DFT results

crystal & case & method & remark & result \\
\hline
α-cristobalite SiO2(101) with 4.9 single silanols per nm² & band of the umbrella of CH3 bonded to C (3 modes per cell) at the reacting site after the step O-HfCl3* + tBuOH → O-HfCl2(OtBu)* + HCl (earlier: HfCl4 binds at O-H and loses Cl as HCl), 1.6 nm² cell & GGA-PBEsol & not checked against measurements; the product may have lower forms & infrared intensity (per cell, field normal to the surface) 20 km/mol \\
H-terminated Si(100)-(2×1) (one H per dimer atom) & band of the bend of CH bonded to two C (the 6th highest in wavenumber of 9 such; one mode per cell) at the reacting site after the step Si-H* + SiPh(OMe)3 → Si-SiPh(OMe)2* + MeOH, 1.2 nm² cell & GGA-PBEsol & not checked against measurements; the product may have lower forms; rough, from few k-points & infrared intensity (per cell, summed over both in-plane directions) 0.0 km/mol \\